Computed values

[r2SCAN meta-GGA] bixbyite yttrium oxide, Al atom occupying an Y lattice site neighboring a Ca atom occupying an Y lattice site, charge -1, C1 symmetry, atom: the defect's Al, with 4 O as neighbours: Einstein wavenumber ν̃_E in the stiffest direction with the remaining atoms held fixed = 444 cm^-1, Einstein-oscillator wavenumber ν̃_E for one atom vibrating along its second-stiffest axis in an otherwise rigid lattice = 412 cm^-1, single-atom vibrational frequency in the softest direction with all other atoms frozen = 402 cm^-1
[RPBE at r²SCAN's lattice] 4H-silicon carbide (P6₃mc), F atom occupying a C lattice site neighboring a vanadium atom occupying a Si lattice site, 4H polytype, charge +3, Cs symmetry, atom: the defect's F, with 3 Si as neighbours: Einstein wavenumber ν̃_E in the stiffest direction with the remaining atoms held fixed = 255 cm^-1
[DFT (PBEsol)] h-boron nitride, C atom occupying a B lattice site neighboring a Si atom occupying a B lattice site, at the measured lattice, charge +1, C1 symmetry, atom: the defect's C, with 3 N as neighbours: Einstein wavenumber ν̃_E in the stiffest direction with the remaining atoms held fixed = 1247 cm^-1